With DFT-r2SCAN, we obtain for C on O's site next to Ta on Hf's site in monoclinic HfO2 (space group P21/c) (charge +3, on the O site with 3 Hf at 2.04 to 2.14 Å) a Q_O (Bader, single atom at r = 1.5 Å from the defect centre) of -1.16 e, a Q_O (Bader, single atom at r = 1.7 Å from the defect centre) of -1.19 e, a Q_O (Bader, single atom at r = 2.3 Å from the defect centre) of -1.33 e, a Q_O (Bader, single atom at r = 2.4 Å from the defect centre) of -1.31 e, a Q_O (Bader, single atom at r = 2.6 Å from the defect centre) of -1.30 e and a Q_O (Bader, single atom at r = 2.8 Å from the defect centre) of -1.32 e.